[r²SCAN ΔSCF] amorphous InGaZnO4 generated with a cooling rate of 270 K/ps, O atom (neighbours Ga at 1.83 Å (which has 5 O), Zn at 1.90 Å (4 O), Zn at 1.94 Å (4 O); 3.6 Å from the defect) at an O vacancy holding one H (charge +1; as H on metal; the missing O was bonded to 2 In and 2 Ga; nearest metals Ga at 1.9 Å, In at 2.2 Å, Ga at 2.6 Å, In at 2.8 Å and In at 3.5 Å) (remark: not checked against measurements; a learned potential made the glass; without the cell's charged background, about 0.2 eV higher per unit of positive charge): E_B(O 1s) − ⟨E_B(O 1s, defect-free film)⟩ = -0.71 eV
[PBEsol ΔSCF on r²SCAN+rVV10 geometries] α-cristobalite SiO2(101) slab with single (Q3) silanols at a coverage of 4.9 nm⁻², O atom (in C7H9O2Si; bonded to H and Si; accepting an H bond from O, donating an H bond to O) of the adsorbed product of the step O-SiPh(OMe)2* + H2O → O-SiPh(OH)(OMe)* + MeOH (earlier: SiPh(OMe)3 binds at O-H and loses OMe as MeOH), coverage 0.61 per nm² (remark: not checked against measurements; the product may have lower forms): O 1s XPS peak shift in binding energy, referenced to O with 2 bonded H neighbours in H2O vapour = -1.55 eV